[PBEsol on rescaled r2SCAN cells] amorphous TaC, without spin (remark: not checked against measurements; a learned potential made the glass): density = 13.37 g/cm³
[r2SCAN+rVV10] wurtzite-type AlN with boron on 25% of the cation sites, segregated to every second (0001) plane, stress-free, Al36B12N48 cell: density = 3.287 g/cm³, effective polar phonon frequency (perpendicular to c) = 623 cm-1, effective polar phonon frequency (along c) = 659 cm-1
[r2SCAN+rVV10] Pca2₁ Hf0.5Zr0.5O2 with 6.25% Dy on cation sites, compensated by vacancies on 1.56% of O sites, stress-free, one quasi-random Hf15Zr15Dy2O63 cell: density = 8.238 g/cm³, effective polar phonon frequency = 303 cm-1
[DFT (PBEsol)] diplatinum silicide (Pt2Si) [I4/mmm, #139], randomly placed Pt atoms on Si sites, 6.1 per 100 lattice sites, or 18% of the Si sites (remark: even the perfect host changes shape in PBEsol, so it may not keep this structure; a cell changed shape, which a film might not allow): density = 15.8 g/cm³, volume change from the perfect crystal with as many sites (uncertain by 0.5 points or more) = 2.9 %
[r2SCAN+rVV10] Si-substituted HfO2 (monoclinic, P21/c) with a Si cation fraction of 6.25%, clamped to the polar phase's (001) plane at +3% biaxial strain, in its own lowest orientation, one quasi-random Hf30Si2O64 cell: density = 9.603 g/cm³, effective polar phonon frequency = 339 cm-1
[rev-vdW-DF2] solid Gd(iPr-guan)3, molecular crystal, space group P-1, 2 formula units per primitive cell: density = 1.310 g/cm³, lowest optical phonon wavenumber at Γ = 24 cm-1
[r2SCAN+rVV10] polar orthorhombic (Pca21) Hf0.5Zr0.5O2 with Y on 6.25% of the cation sites and compensating vacancies on 1.56% of the O sites, (111) film at -1% biaxial strain, one quasi-random Hf15Zr15Y2O63 cell: density = 8.101 g/cm³, effective polar phonon frequency = 311 cm-1
[rev-vdW-DF2] solid Zr(C8H11)2Cl2 (C8H11 has SMILES Cc1c[c-](C)cc1C), molecular crystal, space group C2/c, 2 formula units per primitive cell: density = 1.620 g/cm³, lattice constant along the unique axis = 6.636 Å
[r2SCAN+rVV10] t-phase HfO2 (space group P42/nmc) with 25 cation% Ce, stress-free, one quasi-random Hf24Ce8O64 cell (remark: the tetragonal cell is distorted, and is tetragonal only on average): density = 9.528 g/cm³
[r2SCAN+rVV10] Pca2₁ HfO2 with 6.25% B on cation sites, compensated by vacancies on 1.56% of O sites, stress-free, one quasi-random Hf30B2O63 cell: density = 10.013 g/cm³, effective polar phonon frequency = 308 cm-1
[r2SCAN+rVV10] La–Ge co-doped polar o-phase HfO2 (Pca2_1) with La on 12.5% and Ge on 6.25% of cation sites, compensated by vacancies on 3.12% of O sites, stress-free, one quasi-random Hf26La4Ge2O62 cell (remark: the polar phase is strongly distorted): density = 9.499 g/cm³
[r2SCAN+rVV10] wurtzite Al0.67Sc0.33N with germanium substituted on 12.5% of cation sites and a compensating cation-vacancy concentration of 4.17% of cation sites, stress-free, one quasi-random Al24Sc16Ge6N48 cell: density = 3.683 g/cm³, effective polar phonon frequency (perpendicular to c) = 584 cm-1, effective polar phonon frequency (along c) = 481 cm-1
[DFT (PBEsol)] PdAl [P213], antisite disorder, long-range order parameter 0.75, where 1 is ordered and 0 random: density = 7.58 g/cm³, volume change from the perfect crystal with as many sites (uncertain by 0.5 points or more) = 2.6 %
[DFT (PBEsol)] nickel monosilicide (NiSi) [Pnma, #62], randomly placed Ni atoms on Si sites, 3.1 per 100 lattice sites, or 6% of the Si sites (remark: a cell changed shape, which a film might not allow): density = 6.27 g/cm³, volume change from the perfect crystal with as many sites (uncertain by 0.5 points or more) = -0.8 %
[r2SCAN meta-GGA] amorphous-phase Al60Ti40, without spin (remark: not checked against measurements; a learned potential made the glass): density = 3.57 g/cm³, density of states at the Fermi level = 0.66 states/(eV atom)
[r2SCAN+rVV10] wurtzite-structure ZnO with 25% of its cation sites occupied by Cd, (0001) film at +1% biaxial strain, one quasi-random Zn36Cd12O48 cell: density = 6.068 g/cm³, effective polar phonon frequency (perpendicular to c) = 382 cm-1, effective polar phonon frequency (along c) = 345 cm-1
[DFT (PBEsol)] Ni5Al3 [Cmmm, #65], antisite disorder, long-range order parameter 0.00, where 1 is ordered and 0 random (remark: a cell changed shape, which a film might not allow): density = 6.71 g/cm³, volume change from the perfect crystal with as many sites (uncertain by 0.5 points or more) = 2.6 %
[r2SCAN+rVV10] Sn-doped, O-deficient polar orthorhombic Pca2_1 HfO2 with Sn on 3.12% of cation sites and uncompensated vacancies on 1.56% of O sites, stress-free, one quasi-random Hf31SnO63 cell: density = 10.419 g/cm³, effective polar phonon frequency = 307 cm-1
[rev-vdW-DF2] solid Ru(C11H17)(C7H5F6) (C11H17 has SMILES CCc1c(C)c(C)[c-](C)c1C, C7H5F6 has SMILES C=C(C=C([CH2-])C(F)(F)F)C(F)(F)F), molecular crystal, space group P21, 2 formula units per primitive cell: density = 1.745 g/cm³, lattice constant along the unique axis = 13.348 Å
[r2SCAN+rVV10] Ga-substituted m-phase Hf0.5Zr0.5O2 (P21/c) with a Ga cation fraction of 6.25% and a compensating O-vacancy fraction of 1.56%, clamped to the polar phase's (001) plane at +1% biaxial strain, in its own lowest orientation, one quasi-random Hf15Zr15Ga2O63 cell: density = 7.870 g/cm³, effective polar phonon frequency = 347 cm-1
[rev-vdW-DF2] solid Mo2(iPr-amd)2(OAc)2, molecular crystal, space group P-1, 1 formula unit per primitive cell: density = 1.666 g/cm³
[DFT (PBEsol)] ruthenium metal (Ru) [P6_3/mmc, #194], randomly placed interstitial O atoms, 6.2 per 100 lattice sites: density = 12.2 g/cm³, volume change from the perfect crystal with as many sites (uncertain by 0.5 points or more) = 4.8 %
[DFT (PBEsol)] tantalum mononitride (TaN) [Fm-3m, #225], randomly placed C atoms on N sites, 12.0 per 100 lattice sites, or 24% of the N sites (remark: the perfect host distorts too): density = 15.2 g/cm³, volume change from the perfect crystal with as many sites (uncertain by 0.5 points or more) = 1.3 %
[r2SCAN+rVV10] N-doped m-HfO2 (P21/c), 6.25% of anion sites substituted, with 3.12% compensating O vacancies, stress-free, Hf32O58N4 cell: density = 10.079 g/cm³, effective polar phonon frequency = 350 cm-1
[r2SCAN+rVV10] In-substituted m-phase Hf0.5Zr0.5O2 (P21/c) with an In cation fraction of 18.8% and a compensating O-vacancy fraction of 4.69%, stress-free, one quasi-random Hf13Zr13In6O61 cell: density = 7.657 g/cm³, effective polar phonon frequency = 342 cm-1
[r2SCAN+rVV10] yttrium-doped tetragonal HfO2 (space group P42/nmc) with Y on 6.25% of its cation sites and compensating vacancies on 1.56% of its O sites, clamped to the polar phase's (111) plane at -2% biaxial strain, in its own lowest orientation, one quasi-random Hf30Y2O63 cell (remark: the tetragonal cell is distorted, and is tetragonal only on average): density = 10.152 g/cm³, effective polar phonon frequency = 241 cm-1
[r2SCAN+rVV10] tetragonal (P42/nmc) HfO2 with Gd on 6.25% of the cation sites and compensating vacancies on 1.56% of the O sites, clamped to the polar phase's (001) plane at +1% biaxial strain, in its own lowest orientation, one quasi-random Hf30Gd2O63 cell (remark: the tetragonal cell is distorted, and is tetragonal only on average): density = 10.061 g/cm³, effective polar phonon frequency = 332 cm-1
[r2SCAN+rVV10] neodymium-doped tetragonal HfO2 (space group P42/nmc) with Nd on 6.25% of its cation sites and compensating vacancies on 1.56% of its O sites, clamped to the polar phase's (111) plane at +2% biaxial strain, in its own lowest orientation, one quasi-random Hf30Nd2O63 cell (remark: the tetragonal cell is distorted, and is tetragonal only on average): density = 10.125 g/cm³, effective polar phonon frequency = 245 cm-1
[rev-vdW-DF2] solid In(C5H7O3)3 (C5H7O3 has SMILES COC(=O)C=C(C)[O-]), molecular crystal, space group P-1, 2 formula units per primitive cell, hypothetical packing copied from the Al analogue: density = 1.650 g/cm³
[DFT (PBEsol)] pentatitanium trisilicide (Ti5Si3) [P6_3/mcm, #193], randomly placed Ti atoms on Si sites, 6.2 per 100 lattice sites, or 17% of the Si sites: density = 4.51 g/cm³, volume change from the perfect crystal with as many sites (uncertain by 0.5 points or more) = 1.9 %
[r2SCAN+rVV10] wurtzite-structure Al0.75Sc0.25N with 12.5% of its cation sites occupied by In, stress-free, one quasi-random Al30Sc12In6N48 cell: density = 3.971 g/cm³, effective polar phonon frequency (perpendicular to c) = 596 cm-1, effective polar phonon frequency (along c) = 503 cm-1
[r2SCAN+rVV10] (Be, Ti)-codoped w-GaN with Be on 16.7% and Ti on 16.7% of cation sites, stress-free, one quasi-random Ga32Be8Ti8N48 cell: density = 5.362 g/cm³, effective polar phonon frequency (perpendicular to c) = 550 cm-1, effective polar phonon frequency (along c) = 498 cm-1